1. zinc blende SiC, interstitial F, defect charge -1, carrier-phonon scattering not included: PBEsol (partly with r2SCAN force constants) + T-matrix and Boltzmann transport (remark: the same calculation in r2SCAN missed its lab check on dopants that give free carriers; the defect's scattering is probably a little low; may not be converged in the phonon mesh) defect density required to reduce the lattice thermal conductivity by 10% at 300 K 1.2e+19 cm⁻³, defect density required to reduce the lattice thermal conductivity by 50% at 300 K 1.9e+20 cm⁻³
2. wurtzite GaN, substitutional In on the Ga site, neutral defect, directionally averaged: r2SCAN + T-matrix and Boltzmann transport (remark: this method missed its lab check) defect density required to reduce the lattice thermal conductivity by 10% at 300 K 1.2e+19 cm⁻³, defect density required to reduce the lattice thermal conductivity by 50% at 300 K 1.9e+20 cm⁻³
3. diamond-cubic Ge (Fd-3m), Mo on Ge's site, neutral, 2 unpaired electrons: HSE06 (partly with r2SCAN force constants) + T-matrix and Boltzmann transport (remark: the same calculation in r2SCAN missed its lab check; leaves out scattering by the defect's spin or reorientation; from a small supercell, whose images affect the defect strongly) defect density required to reduce the lattice thermal conductivity by 10% at 300 K 1.1e+19 cm⁻³, defect density required to reduce the lattice thermal conductivity by 50% at 300 K 2.6e+20 cm⁻³
4. ZnInGaO₄ (R3m), substitutional Sc on the In site, ordered supercell, charge state 0, isotropic average: HSE06 (partly with r2SCAN force constants) + T-matrix and Boltzmann transport (remark: the same calculation in r2SCAN missed its lab check; the real, disordered material conducts heat much less well) defect density required to reduce the lattice thermal conductivity by 10% at 300 K 2.2e+20 cm⁻³
5. alpha-Al₂O₃, oxygen monovacancy (V_O), defects of charge +2, no scattering by free electrons or holes, mean over crystal directions: HSE06 (partly with r2SCAN force constants) + T-matrix and Boltzmann transport (remark: the same calculation in r2SCAN missed its lab check on dopants that give free carriers; the defect's scattering is probably a little low; a lower structure may have been missed; this charge state may not be the stable one) defect density required to reduce the lattice thermal conductivity by 10% at 300 K 5.2e+19 cm⁻³, defect density required to reduce the lattice thermal conductivity by 50% at 300 K 7.7e+20 cm⁻³
6. zinc blende BP, substitutional W on the B site, +1 charge state with 2 unpaired e⁻, excluding scattering by free carriers: r2SCAN + T-matrix and Boltzmann transport (remark: this method missed its lab check on dopants that give free carriers; leaves out scattering by the defect's spin or reorientation) defect density required to reduce the lattice thermal conductivity by 10% at 300 K 1.1e+18 cm⁻³, defect density required to reduce the lattice thermal conductivity by 50% at 300 K 1.9e+19 cm⁻³
7. zinc-blende GaP (F-43m), interstitial H, charge +1, no free-carrier scattering: r2SCAN + T-matrix and Boltzmann transport (remark: this method missed its lab check on dopants that give free carriers; the defect's scattering is probably a little low; rough, as an atom is too loosely held to be harmonic) defect density required to reduce the lattice thermal conductivity by 10% at 300 K 1.1e+18 cm⁻³, defect density required to reduce the lattice thermal conductivity by 50% at 300 K 3e+19 cm⁻³
8. cubic diamond (C), substitutional Li dopant, q = +1, spin moment 2 μB, Li relaxed off-site, without phonon-carrier scattering: PBEsol (partly with r2SCAN force constants) + T-matrix and Boltzmann transport (remark: the same calculation in r2SCAN missed its lab check on dopants that give free carriers; leaves out scattering by the defect's spin or reorientation; from a small supercell, whose images affect the defect strongly; rough, as a distortion around the defect is nearly unstable) defect density required to reduce the lattice thermal conductivity by 10% at 300 K 1.7e+18 cm⁻³, defect density required to reduce the lattice thermal conductivity by 50% at 300 K 2.3e+19 cm⁻³
9. wurtzite AlN (P63mc), vacancy on N's site, charge +3, no free-carrier scattering, averaged over directions: r2SCAN + T-matrix and Boltzmann transport (remark: this method missed its lab check on dopants that give free carriers; the defect's scattering is probably a little low; a lower structure may have been missed; this charge state may not be the stable one) defect density required to reduce the lattice thermal conductivity by 10% at 300 K 4.2e+18 cm⁻³, defect density required to reduce the lattice thermal conductivity by 50% at 300 K 6e+19 cm⁻³
10. B1 MgO, substitutional La on the Mg site, defect charge +1, carrier-phonon scattering not included: r2SCAN + T-matrix and Boltzmann transport (remark: this method missed its lab check on dopants that give free carriers; the defect's scattering is probably a little low) defect density required to reduce the lattice thermal conductivity by 10% at 300 K 1.4e+19 cm⁻³, defect density required to reduce the lattice thermal conductivity by 50% at 300 K 2e+20 cm⁻³
11. α-Ga2O3 (R-3c), P on Ga's site, neutral, averaged over directions: PBEsol (partly with r2SCAN force constants) + T-matrix and Boltzmann transport (remark: the same calculation in r2SCAN missed its lab check) defect density required to reduce the lattice thermal conductivity by 10% at 300 K 7.8e+19 cm⁻³
12. wurtzite ZnO (P6₃mc), substitutional Zr on the Zn site, defects of charge +2, no scattering by free electrons or holes, mean over crystal directions: PBEsol (partly with r2SCAN force constants) + T-matrix and Boltzmann transport (remark: the same calculation in r2SCAN missed its lab check on dopants that give free carriers; the defect's scattering is probably a little low; the change in the bonds probably reaches beyond the atoms calculated) defect density required to reduce the lattice thermal conductivity by 10% at 300 K 1.1e+19 cm⁻³, defect density required to reduce the lattice thermal conductivity by 50% at 300 K 2.2e+20 cm⁻³
13. zinc blende GeSi, interstitial B, ordered approximant, net defect charge +1 e, e-ph scattering omitted: HSE06 (partly with r2SCAN force constants) + T-matrix and Boltzmann transport (remark: the same calculation in r2SCAN missed its lab check on dopants that give free carriers; from a small supercell, whose images affect the defect strongly; the real, disordered material conducts heat much less well) defect density required to reduce the lattice thermal conductivity by 10% at 300 K 1.1e+19 cm⁻³, defect density required to reduce the lattice thermal conductivity by 50% at 300 K 2.4e+20 cm⁻³
14. ZB GaAs, interstitial Al, defect charge +3, carrier-phonon scattering not included: r2SCAN + T-matrix and Boltzmann transport (remark: this method missed its lab check on dopants that give free carriers; the defect's scattering is probably a little low) defect density required to reduce the lattice thermal conductivity by 10% at 300 K 1.3e+19 cm⁻³, defect density required to reduce the lattice thermal conductivity by 50% at 300 K 2.1e+20 cm⁻³
15. zinc-blende InP (F-43m), interstitial Mg, charge +2, no free-carrier scattering: PBEsol (partly with r2SCAN force constants) + T-matrix and Boltzmann transport (remark: the same calculation in r2SCAN missed its lab check on dopants that give free carriers; the defect's scattering is probably a little low) defect density required to reduce the lattice thermal conductivity by 10% at 300 K 6.6e+18 cm⁻³, defect density required to reduce the lattice thermal conductivity by 50% at 300 K 1e+20 cm⁻³
16. AlSb (F-43m), As on Al's site, neutral: r2SCAN + T-matrix and Boltzmann transport (remark: this method missed its lab check) defect density required to reduce the lattice thermal conductivity by 10% at 300 K 2.7e+18 cm⁻³, defect density required to reduce the lattice thermal conductivity by 50% at 300 K 4e+19 cm⁻³
17. cubic BAs, substitutional P on the B site, q = +1, 1 unpaired spin, without phonon-carrier scattering: PBEsol (partly with r2SCAN force constants) + T-matrix and Boltzmann transport (remark: the same calculation in r2SCAN missed its lab check on dopants that give free carriers; leaves out scattering by the defect's spin or reorientation; rough, as its electronic state depends on the k-points) defect density required to reduce the lattice thermal conductivity by 10% at 300 K 6.1e+17 cm⁻³, defect density required to reduce the lattice thermal conductivity by 50% at 300 K 6.6e+18 cm⁻³
18. monoclinic HfO₂ (P2₁/c), substitutional C on the O site, 3-fold O site, q = +4, relaxed to an off-site C_i–V_O-like geometry, no phonon–carrier scattering, isotropic average: HSE06 (partly with r2SCAN force constants) + T-matrix and Boltzmann transport (remark: the same calculation in r2SCAN missed its lab check on dopants that give free carriers; the defect's scattering is probably a little low; the host's anharmonic force constants fit less well than usual) defect density required to reduce the lattice thermal conductivity by 10% at 300 K 1.9e+19 cm⁻³, defect density required to reduce the lattice thermal conductivity by 50% at 300 K 2.9e+20 cm⁻³
19. beta-Si₃N₄ (P6₃/m), interstitial H, defects of charge +1, no scattering by free electrons or holes, mean over crystal directions: r2SCAN + T-matrix and Boltzmann transport (remark: this method missed its lab check on dopants that give free carriers; the defect's scattering is probably a little low; this method makes the pure crystal's conductivity far too high; a defect's relative effect may be much too large) defect density required to reduce the lattice thermal conductivity by 10% at 300 K 6.7e+19 cm⁻³
20. zinc-blende AlP (F-43m), Ge on Al's site, charge +1, no free-carrier scattering: PBEsol (partly with r2SCAN force constants) + T-matrix and Boltzmann transport (remark: the same calculation in r2SCAN missed its lab check on dopants that give free carriers; the defect's scattering is probably a little low) defect density required to reduce the lattice thermal conductivity by 10% at 300 K 1.6e+19 cm⁻³, defect density required to reduce the lattice thermal conductivity by 50% at 300 K 2.4e+20 cm⁻³
21. diamond cubic Si (Fd-3m), Au on Si's site, charge -1, no free-carrier scattering: HSE06 (partly with r2SCAN force constants) + T-matrix and Boltzmann transport (remark: the same calculation in r2SCAN missed its lab check on dopants that give free carriers; rough, as its electronic state depends on the k-points; the force constants are rough) defect density required to reduce the lattice thermal conductivity by 10% at 300 K 6.9e+17 cm⁻³, defect density required to reduce the lattice thermal conductivity by 50% at 300 K 2e+19 cm⁻³
22. BN (F-43m), C on B's site, neutral, 1 unpaired electron: r2SCAN + T-matrix and Boltzmann transport (remark: this method missed its lab check; leaves out scattering by the defect's spin or reorientation) defect density required to reduce the lattice thermal conductivity by 10% at 300 K 2.2e+19 cm⁻³, defect density required to reduce the lattice thermal conductivity by 50% at 300 K 3.5e+20 cm⁻³